{"compound": "amorphous oxide with a metal composition of In:Ga:Zn = 2:3:1", "system": "Ga atom (bonded to 4 O; 1.72 Å from the defect) at an O vacancy (charge +2; the missing O was bonded to 2 In, 1 Ga and 1 Zn; nearest metals Ga at 1.7 Å, Zn at 2.1 Å, In at 2.4 Å, In at 2.5 Å and In at 3.5 Å)", "method": "HSE06 on r2SCAN geometries", "remark": "such values missed their lab check; a learned potential made the glass; includes a lasting rearrangement of the glass", "quadrupole coupling C_Q of ⁷¹Ga [MHz]": 16.7}